DFT results

Within r2SCAN, an O atom (bonded to 1 Ga and 3 Zn; to 2 In, 1 Ga and 1 Zn without the defect; 3.64 Å from the defect) at an O vacancy holding one H (charge +1; as H on metal; the missing O was bonded to 1 Ga and 2 Zn; nearest metals Zn at 1.9 Å, Zn at 2.1 Å, Ga at 2.1 Å, Zn at 2.8 Å and In at 3.3 Å) in InGaZnO4 in the amorphous state (remark: such values missed their lab check; a learned potential made the glass; includes a lasting rearrangement of the glass; the sign means little, as η is near 1) is found to have a quadrupole coupling C_Q of ¹⁷O of -2.91 MHz and a field-gradient asymmetry η of 0.95.